Compound, System, Theory, Remark, Result
amorphous InGaZnO_x (In/Ga/Zn molar ratio 2/1/3), "O atom (bonded to 2 In and 2 Zn; 2.67 Å from the defect) at an O vacancy holding two H (charge +2; as one H on metal and a hydroxyl; the missing O was bonded to 3 In and 1 Zn; nearest metals In at 2.0 Å, Zn at 2.3 Å, In at 2.4 Å, In at 2.8 Å and Zn at 2.8 Å)", HSE06 on r2SCAN geometries, such values missed their lab check; a learned potential made the glass, ¹⁷O NMR quadrupolar coupling parameter C_Q -2.48 MHz
amorphous InGaZnO_x (In/Ga/Zn molar ratio 3/2/1), "O atom (neighbours Ga at 1.92 Å (which has 5 O), In at 2.06 Å (5 O), In at 2.12 Å (5 O); 2.67 Å from the defect) at interstitial H (charge -1; as H on metal; nearest metals Zn at 1.7 Å, In at 1.8 Å, In at 2.6 Å, In at 3.3 Å and Ga at 3.7 Å)", DFT (r2SCAN), such values missed their lab check; a learned potential made the glass; usually not the lowest form at this charge, ¹⁷O NMR quadrupolar coupling parameter C_Q 4.28 MHz; η (EFG) 0.57
a-InZnO (In:Zn = 5:1), "O atom (bonded to 3 In; to 4 In without the defect; 1.57 Å from the defect) at an O vacancy (charge +2; the missing O was bonded to 3 In and 1 Zn; nearest metals Zn at 1.3 Å, In at 2.3 Å, In at 2.4 Å, In at 2.9 Å and Zn at 3.2 Å)", LAK on r2SCAN geometries, such values missed their lab check; a learned potential made the glass; includes a lasting rearrangement of the glass, ¹⁷O NMR quadrupolar coupling parameter C_Q 4.63 MHz
a-InGaO (In:Ga = 1:5), "O atom (bonded to 1 In and 2 Ga; 3.80 Å from the defect) at an O vacancy (charge +2; the missing O was bonded to 1 In and 2 Ga; nearest metals Ga at 2.2 Å, In at 2.3 Å, Ga at 2.7 Å, Ga at 2.9 Å and Ga at 3.3 Å)", LAK on r2SCAN geometries, such values missed their lab check; a learned potential made the glass, ¹⁷O NMR quadrupolar coupling parameter C_Q 6.00 MHz
In2O3 in the amorphous phase, "O atom (bonded to 4 In; 3.63 Å from the defect) at an O vacancy (charge 0; the missing O was bonded to 4 In; nearest metals In at 1.9 Å, In at 2.0 Å, In at 2.4 Å, In at 2.5 Å and In at 3.6 Å)", DFT (r2SCAN), such values missed their lab check; a learned potential made the glass; it may ionize in a larger cell, ¹⁷O NMR quadrupolar coupling parameter C_Q 1.35 MHz; η (EFG) 0.29
a-GaZnO (Ga:Zn = 1:2), "O atom (bonded to 4 Zn; 3.66 Å from the defect) at an O vacancy holding one H (charge -1; as H on metal; the missing O was bonded to 1 Ga and 3 Zn; nearest metals Ga at 1.7 Å, Zn at 1.9 Å, Zn at 2.1 Å, Zn at 2.3 Å and Ga at 3.5 Å)", LAK on r2SCAN geometries, "such values missed their lab check; a learned potential made the glass; metals trap two of the electrons, and in HSE06 such forms are almost never as stable as charge +1", ¹⁷O NMR quadrupolar coupling parameter C_Q 1.63 MHz
amorphous In-Ga oxide (In:Ga = 1:1), "O atom (bonded to 3 Ga; 2.92 Å from the defect) at an O vacancy holding one H (charge -1; as H on metal; the missing O was bonded to 1 In and 2 Ga; nearest metals Ga at 1.7 Å, In at 2.0 Å, Ga at 3.0 Å, Ga at 3.5 Å and Ga at 3.5 Å)", HSE06 on r2SCAN geometries, "such values missed their lab check; a learned potential made the glass; it may ionize in a larger cell; metals trap two of the electrons, and in HSE06 such forms are almost never as stable as charge +1; includes a lasting rearrangement of the glass", ¹⁷O NMR quadrupolar coupling parameter C_Q 4.14 MHz
a-InGaO (In:Ga = 1:2), "O atom (bonded to 1 In and 2 Ga; 2.80 Å from the defect) at an O vacancy (charge 0; the missing O was bonded to 2 In and 1 Ga; nearest metals Ga at 1.5 Å, In at 1.8 Å, In at 2.3 Å, Ga at 3.4 Å and Ga at 3.4 Å)", DFT (r2SCAN), such values missed their lab check; a learned potential made the glass, ¹⁷O NMR quadrupolar coupling parameter C_Q 6.05 MHz; η (EFG) 0.73
a-GaZnO (Ga:Zn = 1:1), "O atom (bonded to 2 Ga and 1 Zn; 2.51 Å from the defect) at interstitial H (charge -1; as a hydroxyl; nearest metals Ga at 2.5 Å, Zn at 2.6 Å, Zn at 2.7 Å, Ga at 2.7 Å and Ga at 3.6 Å)", DFT (r2SCAN), such values missed their lab check; a learned potential made the glass; metals trap two of the electrons; includes a lasting rearrangement of the glass, ¹⁷O NMR quadrupolar coupling parameter C_Q 4.96 MHz; η (EFG) 0.29
a-GaZnO (Ga:Zn = 5:1), "O atom (bonded to 2 Ga and 1 Zn; 2.70 Å from the defect) at interstitial H (charge -1; as a hydroxyl; nearest metals Zn at 2.5 Å, Ga at 2.5 Å, Ga at 2.6 Å, Ga at 2.6 Å and Ga at 2.8 Å)", DFT (r2SCAN), such values missed their lab check; a learned potential made the glass; metals trap two of the electrons, ¹⁷O NMR quadrupolar coupling parameter C_Q 5.85 MHz; η (EFG) 0.57
a-InGaO (In:Ga = 2:1), "O atom (bonded to 3 In and 1 Ga; 3.33 Å from the defect) at an O vacancy holding two H (charge 0; as two H on metals; the missing O was bonded to 1 In and 2 Ga; nearest metals Ga at 2.0 Å, Ga at 2.1 Å, In at 2.4 Å, In at 2.9 Å and Ga at 3.6 Å)", LAK on r2SCAN geometries, "such values missed their lab check; a learned potential made the glass; the sign means little, as η is near 1", ¹⁷O NMR quadrupolar coupling parameter C_Q -2.72 MHz
amorphous InGaZnO_x (In/Ga/Zn molar ratio 1/4/1), "O atom (bonded to 1 In and 3 Ga at 1.89 to 2.21 Å), pristine, quenched model 8", r2SCAN with semicore states, such values missed their lab check; a learned potential made the glass, ¹⁷O NMR quadrupolar coupling parameter C_Q -2.12 MHz
amorphous InGaZnO_x (In/Ga/Zn molar ratio 1/2/1), "O atom (bonded to 2 Ga and 2 Zn at 1.83 to 2.36 Å), pristine, quenched model 7", LAK on r2SCAN geometries, "such values missed their lab check; a learned potential made the glass; the sign means little, as η is near 1", ¹⁷O NMR quadrupolar coupling parameter C_Q 3.37 MHz
a-InGaO (In:Ga = 3:1), "O atom (bonded to 4 In; 3.34 Å from the defect) at an O vacancy (charge 0; the missing O was bonded to 4 In; nearest metals In at 1.5 Å, In at 2.2 Å, In at 2.2 Å, In at 2.5 Å and In at 3.7 Å)", HSE06 on r2SCAN geometries, such values missed their lab check; a learned potential made the glass, ¹⁷O NMR quadrupolar coupling parameter C_Q -2.62 MHz
amorphous InGaZnO_x (In/Ga/Zn molar ratio 1/3/2), "O atom (bonded to 1 In and 2 Ga; 3.78 Å from the defect) at interstitial H (charge -1; as H on metal; nearest metals In at 1.9 Å, Ga at 1.9 Å, Zn at 2.0 Å, Ga at 3.1 Å and Ga at 3.3 Å)", LAK on r2SCAN geometries, such values missed their lab check; a learned potential made the glass; usually not the lowest form at this charge, ¹⁷O NMR quadrupolar coupling parameter C_Q 4.99 MHz
amorphous InGaZnO_x (In/Ga/Zn molar ratio 2/1/2), "O atom (bonded to 2 In and 2 Zn; to 2 In and 1 Zn without the defect; 3.90 Å from the defect) at interstitial H (charge -1; as a hydroxyl; nearest metals In at 2.6 Å, In at 2.7 Å, Ga at 2.7 Å, In at 2.8 Å and In at 3.0 Å)", LAK on r2SCAN geometries, "such values missed their lab check; a learned potential made the glass; it may ionize in a larger cell; metals trap two of the electrons, and in HSE06 such forms are almost never as stable as charge +1; includes a lasting rearrangement of the glass", ¹⁷O NMR quadrupolar coupling parameter C_Q 3.22 MHz